Simulation summary

TaTiRu4Rh2Al4 [I4mm] was studied in MACE-MPA-0 (machine-learned potential), where its bulk modulus equals 212 GPa.
Within SG4, CaSn₂Bi₂ [Cmcm, No. 63] (remark: doubtful: it includes the strain energy of another functional's geometry) is found to have a formation energy of -0.4 eV per atom.
Within HLE17, GdWO₄Cl [C2/m, No. 12] is found to have a largest spin moment on one atom of 6.653 μB.
Within hybrid DFT (HSE06), a (110)-oriented AgCu₇ surface [P4/mmm, No. 123] (3.7 Å film) is found to have a work function of 4.5 eV.
Within hybrid DFT (HSE06), Ge₅Sb₃ [Pm3̄m, No. 221] is found to have a highest zone-centre vibration of the computed cell of 144.2 cm⁻¹.
Within PET-OMat-S+D3(BJ) (machine-learned potential), a neutral Sb-on-As antisite (site 1 of 4) in InGa₆As₄Sb₃ [P1, No. 1] (28-atom cell, from the pure elements) is found to have a formation energy of 0.4 eV.
Within hybrid DFT (HSE06), a (001)-oriented lacunar spinel V₄GaSe₈ surface [F4̄3m, No. 216] (10.0 Å film) is found to have a net magnetic moment of 0.5 μB per atom.
Within TASK, Sn substituting for As (site 1 of 3) in ScAs3S6 [P21/m] (1 in 12) is found to have a calculated gap between filled and empty levels of 0.000 eV.
Fe₂IrRh₃Pt₃ [Cm, No. 8] was studied in MACE-MPA-0 (machine-learned potential) (remark: not the ground state), where its formation energy equals -0.1 eV per atom.
The (010) surface of YIrGe [Pnma] (4.3 Å film) was studied in HISS, where its density of states within about 0.2 eV of the Fermi level equals 0.572 states/eV per atom.
Fe₂PdNi₆ [C2/m, No. 12] was studied in EAM (force field), where its volume equals 12 Å³ per atom.
A thin (100)-oriented layer of SrMgAg (about 9 Å thick (on the ordered crystal's own axes), with Hg for the outermost Ag) was studied in HSE12+SOC, where its work function equals 3.0 eV.
BaPd₂Ga [Pmmn, No. 59] was studied in r²SCAN+SOC, where its density of states within about 0.2 eV of the Fermi level equals 0.353 states/eV per atom.
The (11-20) surface of SrLa2P [R3m] (6.1 Å film) was studied in r²SCAN+rVV10+SOC, where its density of states within about 0.2 eV of the Fermi level equals 1.336 states/eV per atom.
Within DFT (LDA), a thin (101̄0)-oriented layer of Sr₂Pt₃Zn₆ (about 13 Å thick (on the ordered crystal's own axes), with Au for the outermost Pt) is found to have a work function of 3.8 eV.
Within hybrid DFT (HSE06), a neutral missing Ti atom in TiMnAl₂ [P4/mmm, No. 123] (32-atom cell, from the pure elements) (remark: doubtful: it includes the strain energy of another functional's geometry) is found to have a formation energy of 1.8 eV.
A neutral Si-on-Ni antisite (site 1 of 2) in CoNi₃Si₈ [Fmmm, No. 69] (24-atom cell) was studied in DFT-PBEsol, where its density of states within about 0.4 eV of the Fermi level equals 0.286 states/eV per atom.
Within DFT (r2SCAN), Sn2Ge8Se3S3Te4 [Amm2] is found to have a density of 5.476 g/cm³, a mean distance to the nearest neighbour of 2.632 Å, a lattice constant a of 5.815 Å, a lattice constant b of 5.815 Å, a lattice constant c of 29.81 Å and a mean distance from Se to its nearest neighbour of 2.557 Å.
An ultrathin sheet of V₂MnBr₆ [C2/m, No. 12] (2 layers) was studied in r²SCAN+rVV10 (remark: not the ground state), where its mean distance to the nearest neighbour equals 2.643 Å, its height between the outermost atoms equals 9.225 Å and its mean spacing of the layers equals 6.198 Å.
Within hybrid DFT (HSE06), Ba₂Ca₂PBiO [I4mm, No. 107] is found to have a calculated widest gap near the Fermi level of 0.902 eV and a calculated gap between filled and empty levels of 0.902 eV.
Within WC, a thin (100)-oriented layer of ScAlGe (about 8 Å thick (on the ordered crystal's own axes), with In for the outermost Al) is found to have a work function of 3.3 eV.
Within DFT (r2SCAN), Y₈GaSe₄S₃ [R3̄m, No. 166] is found to have a density of states within about 0.4 eV of the Fermi level of 0.337 states/eV per atom.
a (100)-oriented Hg₂Zn₃S₄Se surface [I4̄m2, No. 119] (5.9 Å film) was studied in DFT (r2SCAN), where its ionization potential equals 5.8 eV.
Within DFT (r2SCAN), the (11-20) surface of Tl2MnSnCl6 [R-3] (14.8 Å film) (remark: not the ground state) is found to have a mean distance to the nearest neighbour of 2.632 Å, a distance between the film's outermost nuclei of 13.73 Å and a shortest distance between two atoms of 2.344 Å.